First-principles data

We ran PBEsol on a (100) slab of tetragonal BaAu2SnSb in I-4m2, tetragonal (9.4 Å film) and found that its work function is 3.75 eV.

We ran PBEsol on the neutral H interstitial in orthorhombic HfSnO4 in Cmmm, orthorhombic (48-atom cell, from the pure elements) and found that its defect formation energy is 0.99 eV.

When an ultrathin sheet of monoclinic CrPS3Te in C2/m, monoclinic (1 layer) is calculated with LDA, the electron affinity is 5.48 eV.

We ran r2SCAN on substitutional Al on the Ge site (site 2 of 5) in monoclinic Ge5Si in P21, monoclinic (1 in 20) and found that its substitution energy is 0.41 eV.

We ran PBEsol on a (11-20) slab of hexagonal Sc3O in P6322, hexagonal (8.4 Å film) and found that its work function is 3.00 eV.

When the neutral Au vacancy (12-fold site) in triclinic LaAu9Zn3 in P-1, triclinic (26-atom cell) is calculated with SOGGA, the density of states within about 0.4 eV of the Fermi level is 0.351 states/eV per atom.

When tetragonal CoTi2Si2 in P4/mbm, tetragonal is calculated with PET-OMat-S (machine-learned potential), the volume is 13.8 Å³/atom.

We ran HISS on tetragonal ordered Ba0.25Sr0.5Ca0.25MgCoGa2 in I4/mmm, tetragonal (remark: doubtful: it includes the strain energy of another functional's geometry) and found that its energy of mixing from BaSrMg2Co2Ga4 and SrCaMg2Co2Ga4 in the P4/mmm structure is 26.91 meV/atom.

We ran optPBE-vdW on Ga substituting for Si in CaMnSi2O6 in C2/c (1 in 8) (remark: not the ground state) and found that its net spin moment of the cell is 19 μB and its largest spin moment on one atom is 4.466 μB.

We ran r2SCAN+SOC on S substituting for Sb in Ga5AlAs5Sb in Cm (1 in 4) (remark: doubtful: it includes the strain energy of another functional's geometry) and found that its substitution energy is -0.41 eV.

When Ge substituting for Al (site 2 of 3) in In4Al3P3As4 in Cm (1 in 9) is calculated with r2SCAN+D3(BJ)-ATM (remark: doubtful: it includes the strain energy of another functional's geometry), the substitution energy is 1.98 eV.

We ran r2SCAN on Hf substituting for La in Mg6La2Si3 in P31m (1 in 12) (remark: doubtful: the cells may differ in a second way, such as a distortion that only some of them made, so their differences needn't come from the stated change) and found that its mean distance from the doped site to its 15 nearest neighbours is 3.422 Å.